Task: estimate the PBEsol result for intermetallic CaBi (No. 194) (+0.8% biaxial strain in the (0001) plane) (remark: doubtful).
Answer: energy relative to the unstrained structure 1.110 meV atom⁻¹

Q: What does PBEsol+D3 give for ordered Mg0.4Cd0.6Se (No. 119) (-0.5% biaxial strain in the (001) plane)?
A: The energy relative to the unstrained structure is 0.169 meV atom⁻¹ and the avg. in-plane stress (+ = tension) is -0.208 GPa.